DFT results

We ran PBEsol on r2SCAN+rVV10 geometries on a freestanding ZrO2 membrane with (010) faces and 6 cation layers, derived from the polar oIII polymorph (Pca2_1) (polar along c, each face carrying 2 H2O per 27 Å² surface cell) (remark: the same calculation in r2SCAN+rVV10 missed its lab check) and found that its surface energy (mean of both faces, relative to the crystal and free H2O at 0 K) is -0.17 J/m2 and its energy change from the bare film (per H2O taken up, negative if favorable) is -1.576 eV.
When a vacuum-separated Hf0.5Zr0.5O2 (100) slab containing 6 cation layers and constructed from the monoclinic structure (space group P21/c) (alternating Hf/Zr planes, 1 extra O in peroxide form per face per 27 Å² cell) is calculated with r2SCAN+rVV10 (remark: not checked against measurements), the surface energy (mean of both faces, relative to the crystal and free O2 at 0 K) is 2.28 J/m2, the energy relative to the bulk monoclinic (P21/c) phase and free O2 at 0 K is 649.7 meV per cation, the energy change from the bare film (per O added as a peroxide, taking up O2, negative if favorable) is 0.363 eV, the magnitude of the difference between its faces' vacuum levels is 0.93 eV and the change in ionisation energy from the bare film (from the bulk band edge, mean of both faces) is 0.58 eV.
We ran r2SCAN+rVV10 on a free-standing (100) film of 6 cation layers cut from monoclinic (P21/c) HfO2 (with 3 H2O taken up on each face per 27 Å² cell) (remark: this method missed its lab check) and found that its surface energy (mean of both faces, relative to the crystal and free H2O at 0 K) is -0.46 J/m2 and its energy change from the bare film (per H2O taken up, negative if favorable) is -1.504 eV.
When a suspended 6-cation-layer-thick TiO2 membrane cut parallel to the (112) plane of anatase (I41/amd) (3 H2O(ads) per side per cell, cell area 29 Å²) is calculated with LDA on r2SCAN+rVV10 geometries (remark: the same calculation in r2SCAN+rVV10 missed its lab check), the surface energy (mean of both faces, relative to the crystal and free H2O at 0 K) is -1.11 J/m2 and the energy change from the bare film (per H2O taken up, negative if favorable) is -1.333 eV.
When a free-standing (0001) film of 10 cation layers cut from layered hexagonal (P63/mmc) ZnO (indices defined for lattice constants 3.4, 3.4, 4.4 Å, nothing adsorbed) is calculated with r2SCAN on r2SCAN+rVV10 geometries (remark: not checked against measurements), the surface energy (mean of both faces) is 0.54 J/m2, the energy relative to the bulk wurtzite (P63mc) phase is 186.1 meV per cation, the energy of the crystal that it was cut from relative to the bulk wurtzite (P63mc) phase is 118.4 meV per cation and the magnitude of the difference between its faces' vacuum levels is 0.00 eV.
When a free-standing (10-10) film of 5 cation layers cut from wurtzite (P63mc) AlN (bare) is calculated with r2SCAN on r2SCAN+rVV10 geometries (remark: not checked against measurements), the surface energy (mean of both faces) is 2.44 J/m2, the energy relative to the bulk wurtzite (P63mc) phase is 469.2 meV per cation and the magnitude of the difference between its faces' vacuum levels is 0.00 eV.
We ran rev-vdW-DF2 on a (10-13) slab of hexagonal VSi2 in P6_222, No. 180 (outer planes as cut: V/Si2/Si/V2 at depths of 0.0/0.3/0.6/0.9 Å) (remark: not checked against measurements) and found that its surface energy (at mid-range chemical potentials) is 2.67 J/m2, its surface energy (Si-poor limit) is 2.63 J/m2 and its surface energy (Si-rich limit) is 2.71 J/m2.
We ran RPBE//rev-vdW-DF2 on the (211) surface of CuAl2 in I4/mcm (outer planes as cut: Cu/Cu/Al/Al at depths of 0.0/1.2/1.4/1.7 Å, axes: 6.0 × 6.0 × 4.9 Å) (remark: not checked against measurements) and found that its surface energy (at mid-range chemical potentials) is 1.34 J/m2.
We ran r2SCAN+rVV10 on an unsupported ultrathin film of rutile-phase GeO2 (P42/mnm) consisting of 6 cation planes parallel to (001) (adsorbate-free) (remark: not checked against measurements) and found that its surface energy (mean of both faces) is 2.49 J/m2, its energy relative to the bulk rutile (P42/mnm) phase is 1003.3 meV per cation and its magnitude of the difference between its faces' vacuum levels is 0.00 eV.
When the 5-cation-layer free-standing (010) slab of C2/m θ-Al2O3 (indices defined for lattice constants 11.8, 2.9, 5.6 Å, nothing adsorbed) is calculated with PBEsol on r2SCAN+rVV10 geometries (remark: not checked against measurements; it may have no barrier to the lower form; only metastable), the surface energy (mean of both faces) is 2.15 J/m2, the energy relative to the bulk α (corundum, R-3c) phase is 953.5 meV per cation and the magnitude of the difference between its faces' vacuum levels is 0.88 eV.
We ran PBEsol on the (6-1-50) surface of Ru in P63/mmc (unreconstructed, terrace ending in a close pair of planes, vicinal to (10-10), lowest-energy edge termination in PBEsol, whose least coordinated atom is Ru with 7 neighbours) (remark: not checked against measurements) and found that its surface energy is 3.63 J/m2.
We ran rev-vdW-DF2 on a (10-11) slab of hexagonal NbSi2 in P6_422, No. 181 (outer planes as cut: Si/Si/Si/Si at depths of 0.0/0.6/0.7/1.3 Å) (remark: not checked against measurements) and found that its surface energy (at mid-range chemical potentials) is 2.23 J/m2, its surface energy (Si-poor limit) is 2.39 J/m2 and its surface energy (Si-rich limit) is 2.08 J/m2.
We ran r2SCAN+rVV10 on a (100)-cut slab of B1-GaN (Fm-3m) with 12 cationic layers and vacuum on both sides (adsorbate-free) (remark: not checked against measurements) and found that its surface energy (mean of both faces) is 1.40 J/m2, its energy relative to the bulk wurtzite (P63mc) phase is 997.5 meV per cation, its energy of the crystal that it was cut from relative to the bulk wurtzite (P63mc) phase is 867.8 meV per cation and its magnitude of the difference between its faces' vacuum levels is 0.00 eV.
We ran optB88-vdW//rev-vdW-DF2 on a (3 3 1) slab of cubic NiSi2 in Fm-3m, No. 225 (outer planes as cut: Ni/Si/Si/Ni at depths of 0.0/0.3/0.9/1.2 Å) (remark: not checked against measurements; in this method the crystal is unstable against its neighbouring phases) and found that its surface energy (at mid-range chemical potentials) is 1.37 J/m2.
We ran r2SCAN+rVV10//rev-vdW-DF2 on the (110) surface of CuAl in C2/m (outer planes as cut: Cu/Al/Al/Al at depths of 0.0/0.5/0.9/1.4 Å, axes: 12.1 × 4.1 × 6.9 Å) (remark: not checked against measurements) and found that its surface energy (at mid-range chemical potentials) is 1.98 J/m2.
When a (0 1 1) slab of orthorhombic HfSi in Pnma, No. 62 (outer planes as cut: Si2/Hf2/Hf2/Si2 at depths of 0.0/0.8/1.6/2.4 Å, axes: 6.9 × 3.8 × 5.2 Å) is calculated with RPBE//rev-vdW-DF2 (remark: not checked against measurements), the surface energy is 1.76 J/m2.
When the (2 -1 1) surface of RuAl in Pm-3m (unreconstructed, vicinal to Al-ended (100), third lowest-energy edge termination in PBEsol at midway chemical potentials, whose least coordinated atom is Ru with 8 neighbours, with 1 fewer Al atom per period than the crystal and its terraces would have) is calculated with r2SCAN+rVV10 on rescaled PBEsol geometries (remark: not checked against measurements; run without spin, though a magnetic state lies lower), the surface energy (chemical potentials midway between the pure elements' limits) is 3.04 J/m2.
We ran rev-vdW-DF2 on the (110) surface of CoSi2 in Fm-3m (remark: not checked against measurements) and found that its surface energy is 1.90 J/m2.
When a (1 1 0) slab of tetragonal Mo5Si3 in I4/mcm, No. 140 (outer planes as cut: Si/Mo2/Si2/Mo2 at depths of 0.0/0.1/1.1/2.1 Å, axes: 9.7 × 9.7 × 4.9 Å) is calculated with r2SCAN+rVV10//rev-vdW-DF2 (remark: not checked against measurements), the surface energy (at mid-range chemical potentials) is 3.04 J/m2.
We ran RPBE//rev-vdW-DF2 on a (1 0 0) slab of cubic CoSi in P2_13, No. 198 (outer planes as cut: Si/Co/Co/Si at depths of 0.0/0.1/1.3/1.4 Å) (remark: not checked against measurements) and found that its surface energy is 2.31 J/m2.